crystal  space group  theory  result
RbIrCdH6  P312  r²SCAN  electron DOS effective mass 1.7 mₑ; conduction band effective density of states Nc at 300 K 5.8e+19 per cm³; energy offset of the second conduction band from the first 1.61 eV; mh* 2.0 mₑ; mdh* 2.7 mₑ; effective density of states in the valence band at 300 K 1.1e+20 per cm³
NaAc3Co2O9  P321  r²SCAN+U  electron DOS effective mass 2.3 mₑ; conduction band effective density of states Nc at 300 K 8.5e+19 per cm³; ΔE to next CB (same spin) 0.45 eV; mh* 3.5 mₑ; mdh* 2.7 mₑ; effective density of states in the valence band at 300 K 1.1e+20 per cm³